Simulation summary

According to r2SCAN, the MnSi(101) surface (space group P4/mmm) has a work function of 4.58 eV.
According to r2SCAN+U, Fe11O16 (space group R-3m) has a shear modulus of 65 GPa and a Young's modulus of 174 GPa.